First-principles data

B3 magnesium selenide (+3% biaxial strain parallel to (001)) was studied in DFT-PBEsol, where its median optical excitation energy equals 5.819 eV, its ΔE vs. the undeformed cell equals 5.135 meV atom⁻¹ and its average in-plane normal stress (+ tensile, − compressive) equals 1.032 GPa.
Sc<sub>4</sub>Sb<sub>2</sub>PSe (space group P4/mmm) was studied in LDA (VWN), where its average DOS within approximately ±0.2 eV of the Fermi level equals 0.295 states/eV per atom.
C<sub>4</sub>H<sub>21</sub>NO<sub>6</sub> (space group P2<sub>1</sub>/m) (P = 2 GPa) was studied in HSE06+D3(BJ), where its calculated band-gap energy equals 6.43 eV.
AgIn2F7 (space group R-3m) (-2.25% uniaxial strain along [0001]) was studied in PET-OMAD-S (machine-learned potential), where its cell volume per atom equals 13.2 Å³/atom.